formula	space group	theory	remark	ΔH_f [eV/atom]
Sc4BP2	I4/mmm	hybrid DFT (HSE06)	doubtful: it includes the strain energy of another functional's geometry	-0.91
Cu3Au-type Pt3Ge	-	MS2	-	-0.27